Simulation summary

Q: What does HSE06 give for Pt_Si in c-silicon (charge -1, spin 1/2, about C1 symmetry, nucleus: Si with 4 Si at 2.35 to 2.36 Å, 5.97 Å from the atom with the most spin, mean of 2 alike) (remark: not the lowest state that a search found; the ground state is unsure; the isotropic part lacks core polarization)?
A: The principal ²⁹Si hyperfine value (smallest in size) is -26.8 MHz, the principal ²⁹Si hyperfine value (middle in size) is -27.4 MHz and the principal ²⁹Si hyperfine value (largest in size) is -39.1 MHz.